the dissociation of adsorbed MoO(C6H6) into adsorbed Mo(C6H6) and O on Mo(111) was studied in harmonic transition-state theory on r2SCAN+rVV10//rev-vdW-DF2 (remark: the same calculation in rev-vdW-DF2 missed its lab check on barriers), where its log10(k1/s⁻¹), forward step, T = 200 °C equals 4.6, its log10(k1/s⁻¹), forward step, T = 300 °C equals 6.1, its log10(k1/s⁻¹), forward step, T = 400 °C equals 7.2 and its log10(k_rev/s⁻¹) at 300 °C, per site at unit coverages equals 6.0.

Within harmonic transition-state theory on rev-vdW-DF2, SiF* + * → F* + Si* on W(110), with * a surface site (remark: this method missed its lab check on barriers) is found to have a log10(k1/s⁻¹), forward step, T = 200 °C of 2.5, a log10(k1/s⁻¹), forward step, T = 300 °C of 4.3, a log10(k1/s⁻¹), forward step, T = 400 °C of 5.5 and a log10(k_rev/s⁻¹) at 300 °C, per site at unit coverages of 6.9.

Within harmonic transition-state theory on RPBE//rev-vdW-DF2, BH* + * → B* + H* on Rh(111), with * a surface site is found to have a log10(k1/s⁻¹), forward step, T = 200 °C of 7.1, a log10(k1/s⁻¹), forward step, T = 300 °C of 8.2, a log10(k1/s⁻¹), forward step, T = 400 °C of 8.9 and a log10(k_rev/s⁻¹) at 300 °C, per site at unit coverages of 10.5.

Within harmonic transition-state theory on r2SCAN+rVV10//rev-vdW-DF2, the reaction CH3C(O)2CHC(CH3)O* → CH3C(CH)O* + CH3C(O)O* on Ru(0001) (remark: the same calculation in rev-vdW-DF2 missed its lab check on barriers) is found to have a log10(k1/s⁻¹), forward step, T = 200 °C of 8.9, a log10(k1/s⁻¹), forward step, T = 300 °C of 9.8, a log10(k1/s⁻¹), forward step, T = 400 °C of 10.4 and a log10(k_rev/s⁻¹) at 300 °C, per site at unit coverages of -2.7.

Within harmonic transition-state theory on optB88-vdW//rev-vdW-DF2, the reaction (CH3)3CN* → CH3C(CH2)(CH3)N* + H* on Si-terminated TaSi2(10-12) (remark: the same calculation in rev-vdW-DF2 missed its lab check on barriers; the surface itself rearranges) is found to have a log10(k1/s⁻¹), forward step, T = 200 °C of -3.7, a log10(k1/s⁻¹), forward step, T = 300 °C of -0.9, a log10(k1/s⁻¹), forward step, T = 400 °C of 1.1 and a log10(k_rev/s⁻¹) at 300 °C, per site at unit coverages of -3.7.

Within harmonic transition-state theory on r2SCAN+rVV10//rev-vdW-DF2, the reaction SiF* + H* → HF* + Si* on Ir(211) (remark: the same calculation in rev-vdW-DF2 missed its lab check on barriers) is found to have a log10 of the forward rate constant in site⁻¹ s⁻¹ at 200 °C and unit coverages of -13.3, a log10 of the forward rate constant in site⁻¹ s⁻¹ at 300 °C and unit coverages of -8.5, a log10 of the forward rate constant in site⁻¹ s⁻¹ at 400 °C and unit coverages of -5.2 and a log10(k_rev/s⁻¹) at 300 °C, per site at unit coverages of 10.8.

the reaction RhCp(CO)2* → RhCp(CO)* + CO* on Al/Rh-terminated RhAl(110) was studied in harmonic transition-state theory on RPBE//rev-vdW-DF2, where its log10(k1/s⁻¹), forward step, T = 200 °C equals 11.1, its log10(k1/s⁻¹), forward step, T = 300 °C equals 11.4, its log10(k1/s⁻¹), forward step, T = 400 °C equals 11.7, its log10(k_rev/s⁻¹) at 300 °C, per site at unit coverages equals 3.5 and its log10 of the reactive sticking coefficient at 300 °C equals 0.0.

Within harmonic transition-state theory on r2SCAN+rVV10//rev-vdW-DF2, MoF6* → MoF5* + F* on the Si-terminated Mo3Si(110) surface (remark: the same calculation in rev-vdW-DF2 missed its lab check on barriers; the barrier may be too low, as DFT didn't follow the whole path) is found to have a log10(k1/s⁻¹), forward step, T = 200 °C of 1.5, a log10(k1/s⁻¹), forward step, T = 300 °C of 3.2, a log10(k1/s⁻¹), forward step, T = 400 °C of 4.4, a log10(k_rev/s⁻¹) at 300 °C, per site at unit coverages of -4.9 and a log10 of the reactive sticking coefficient at 300 °C of 0.0.

Within harmonic transition-state theory on r2SCAN+rVV10//rev-vdW-DF2, the surface reaction HN(CH3)2_ads → N(CH3)2_ads + H_ads on CoAl(110), Al/Co termination (remark: the same calculation in rev-vdW-DF2 missed its lab check on barriers; the slab's lower magnetic state isn't used) is found to have a log10(k1/s⁻¹), forward step, T = 200 °C of 4.7, a log10(k1/s⁻¹), forward step, T = 300 °C of 6.2, a log10(k1/s⁻¹), forward step, T = 400 °C of 7.2, a log10(k_rev/s⁻¹) at 300 °C, per site at unit coverages of 1.2 and a log10 of the reactive sticking coefficient at 300 °C of -0.7.

Co adatom formation via Co(CH3N(CH3)CH2CHN(CH3)CH3)* → Co* + CH3N(CH3)CH2CHN(CH3)CH3* on the Si-terminated (111) face of CoSi2 was studied in harmonic transition-state theory on RPBE//rev-vdW-DF2, where its log10(k1/s⁻¹), forward step, T = 200 °C equals 5.1, its log10(k1/s⁻¹), forward step, T = 300 °C equals 6.6, its log10(k1/s⁻¹), forward step, T = 400 °C equals 7.7 and its log10(k_rev/s⁻¹) at 300 °C, per site at unit coverages equals 11.9.

Within harmonic transition-state theory on r2SCAN+rVV10//rev-vdW-DF2, the cleavage of adsorbed CCCC into CCC* and C* at the CsCl-type RuSi(110) surface terminated by Ru and Si atoms (remark: the same calculation in rev-vdW-DF2 missed its lab check on barriers; the surface itself rearranges) is found to have a log10(k1/s⁻¹), forward step, T = 200 °C of -3.2, a log10(k1/s⁻¹), forward step, T = 300 °C of -0.3, a log10(k1/s⁻¹), forward step, T = 400 °C of 1.7 and a log10(k_rev/s⁻¹) at 300 °C, per site at unit coverages of -1.4.

Within harmonic transition-state theory on optB88-vdW//rev-vdW-DF2, the reaction AlH(N(CH3)2)2* → AlH(N(CH3)2)* + N(CH3)2* on Al/Ni-terminated NiAl(110) (remark: the same calculation in rev-vdW-DF2 missed its lab check on barriers) is found to have a log10(k1/s⁻¹), forward step, T = 200 °C of 1.6, a log10(k1/s⁻¹), forward step, T = 300 °C of 3.8, a log10(k1/s⁻¹), forward step, T = 400 °C of 5.3, a log10(k_rev/s⁻¹) at 300 °C, per site at unit coverages of 8.6 and a log10 of the reactive sticking coefficient at 300 °C of 0.0.

Si2H6(ads) → SiH3SiH2(ads) + H(ads) on TiSi2(111) (C54 phase, Si termination, Cl precoverage 10.3 nm⁻²) (simulation cell of 1.36 nm² in the surface plane) was studied in harmonic transition-state theory on RPBE//rev-vdW-DF2 (remark: the surface itself rearranges; the layer rearranges into a lower form than its reference; an adsorbed state may be short-lived; it may split as it lands; the layer has a lower arrangement that the search missed; the barrier may be too high, as the path starts above the reactants' lowest state; counts from the reactant's rearranged layer; the top may be too high, as its layer is in a higher form than the reactant's; may include a further rebuilding of the surface; the reactant is unbound in this method, so this means little), where its log10(k1/s⁻¹), forward step, T = 200 °C equals -13.4, its log10(k1/s⁻¹), forward step, T = 300 °C equals -9.0 and its log10(k1/s⁻¹), forward step, T = 400 °C equals -6.0.

the reaction CO* → C* + O* on Si-terminated tetragonal WSi2(112) was studied in harmonic transition-state theory on rev-vdW-DF2 (remark: this method missed its lab check on barriers; the surface itself rearranges), where its log10(k1/s⁻¹), forward step, T = 200 °C equals 3.2, its log10(k1/s⁻¹), forward step, T = 300 °C equals 4.7, its log10(k1/s⁻¹), forward step, T = 400 °C equals 5.8, its log10(k_rev/s⁻¹) at 300 °C, per site at unit coverages equals -0.7 and its log10 of the reactive sticking coefficient at 300 °C equals -4.3.